compound  case  theory  remark  infrared intensity (per cell, field normal to the surface) [km/mol]
OH-terminated α-cristobalite SiO2(101) with 4.9 single Si-OH groups per nm²  band of the O-H stretch of hydrogen-bonded OH bonded to Si (one mode per cell) at the reacting site before the step O-HfCl3* + iPrOH → O-HfCl2(OiPr)* + HCl (earlier: HfCl4 binds at O-H and loses Cl as HCl), slab model with a cell area of 1.6 nm²  r²SCAN+rVV10  not checked against measurements  110